formula  symmetry  theory  ε″ (interband, 3 eV)  ε″ (interband, 5 eV)
Ti₂Ni₄Ga₃  #12  r2SCAN meta-GGA  21  8.2